{"formula": "La4BiSbSe2", "sg": "P2/m, no. 10", "xc": "SevenNet-l3i5 (machine-learned potential)", "bulk elastic modulus [GPa]": 57}
{"formula": "CaAu2Sn7", "sg": "I4/mmm", "xc": "DFT (PBEsol)", "bulk elastic modulus [GPa]": 62}
{"formula": "IrIn2BiO8", "sg": "Cmmm, no. 65", "xc": "SevenNet-l3i5 (machine-learned potential)", "bulk elastic modulus [GPa]": 157}
{"formula": "PdAg", "sg": "Pmmn, no. 59", "xc": "MACE-MPA-0 (machine-learned potential)", "bulk elastic modulus [GPa]": 116}